{"formula": "B2 Na1 O6 Ru1", "sg": "P21, no. 4", "xc": "r²SCAN", "lead of parallel spins over the best other order [meV per magnetic atom]": -248}
{"formula": "Cl6 Co1 Rb2", "sg": "Fm-3m, no. 225", "xc": "r2SCAN+U", "remark": "the magnetic order is undecided", "lead of parallel spins over the best other order [meV per magnetic atom]": 2.3}
{"formula": "Ir1 K2 O6 Zr1", "sg": "Fm-3m, no. 225", "xc": "r²SCAN", "lead of parallel spins over the best other order [meV per magnetic atom]": -144}
{"formula": "Cr1 O3 Ti1", "sg": "P-1, no. 2", "xc": "r2SCAN+rVV10", "lead of parallel spins over the best other order [meV per magnetic atom]": -49}
{"formula": "B2 Co1 Mo4 Si1", "sg": "I4/mcm, no. 140", "xc": "r²SCAN", "lead of parallel spins over the best other order [meV per magnetic atom]": 21}
{"formula": "La2CoO4", "sg": "I4/mmm", "xc": "r2SCAN+U", "lead of parallel spins over the best other order [meV per magnetic atom]": -104}
{"formula": "Fe2 Li2 O1 Se3", "sg": "C2, no. 5", "xc": "r²SCAN", "lead of parallel spins over the best other order [meV per magnetic atom]": -432}
{"formula": "Br1 Cl1 Cr1", "sg": "Pmn21, no. 31", "xc": "r2SCAN+rVV10", "lead of parallel spins over the best other order [meV per magnetic atom]": -1}
{"formula": "Fe1 Ir3", "sg": "Pm-3m, no. 221", "xc": "r²SCAN", "lead of parallel spins over the best other order [meV per magnetic atom]": -53}
{"formula": "F5 Mn2 O1 V1", "sg": "P1, no. 1", "xc": "r2SCAN+U", "lead of parallel spins over the best other order [meV per magnetic atom]": -6.1}
{"formula": "Ir3 Si4 V9", "sg": "Pmm2, no. 25", "xc": "r²SCAN", "lead of parallel spins over the best other order [meV per magnetic atom]": -3}
{"formula": "Sr2CoO4", "sg": "C2/m", "xc": "r2SCAN+U", "lead of parallel spins over the best other order [meV per magnetic atom]": -30}
{"formula": "Mn1 Ni1", "sg": "Pnma, no. 62", "xc": "r²SCAN", "lead of parallel spins over the best other order [meV per magnetic atom]": -174}
{"formula": "B2 In1 Nd1 Rh6", "sg": "Fm-3m, no. 225", "xc": "r²SCAN", "remark": "4f moments left out; the magnetic order is undecided", "lead of parallel spins over the best other order [meV per magnetic atom]": 2}
{"formula": "Fe3 K2 Li1 Se4", "sg": "Cm, no. 8", "xc": "r²SCAN", "lead of parallel spins over the best other order [meV per magnetic atom]": -21}
{"formula": "spinel cobalt orthotitanate", "sg": "Fd-3m, no. 227", "xc": "r2SCAN+U", "lead of parallel spins over the best other order [meV per magnetic atom]": 2}
{"formula": "O6 Te1 V2", "sg": "C2/c, no. 15", "xc": "r2SCAN+rVV10", "lead of parallel spins over the best other order [meV per magnetic atom]": 2}
{"formula": "H1 Mn3 O5 Sc1", "sg": "P-3m1, no. 164", "xc": "r2SCAN+rVV10", "lead of parallel spins over the best other order [meV per magnetic atom]": -269}
{"formula": "Cs2Co2O5", "sg": "Aea2", "xc": "r2SCAN+U", "lead of parallel spins over the best other order [meV per magnetic atom]": -439}
{"formula": "Cr1 I6 Mn2", "sg": "Pnnm, no. 58", "xc": "r2SCAN+U+rVV10", "lead of parallel spins over the best other order [meV per magnetic atom]": -13}
{"formula": "Mn2AlOsO6", "sg": "R3", "xc": "r2SCAN+U", "lead of parallel spins over the best other order [meV per magnetic atom]": -132}
{"formula": "manganese(III) oxide (Mn2O3)", "sg": "Im-3, no. 204", "xc": "r²SCAN", "lead of parallel spins over the best other order [meV per magnetic atom]": -9}
{"formula": "V3O4", "sg": "I41md", "xc": "r2SCAN+U", "lead of parallel spins over the best other order [meV per magnetic atom]": -68.4}
{"formula": "Mn2CrCl6", "sg": "Pnnm", "xc": "r2SCAN+U", "lead of parallel spins over the best other order [meV per magnetic atom]": -23}